DFT results

formula  symmetry  case  method  calculated bandgap energy [eV]
NiZnSe2  No. 166  -  PBE  0.0
MnCoNi6  P4/mmm  -2% uniaxial strain along [110]  PBEsol  0.0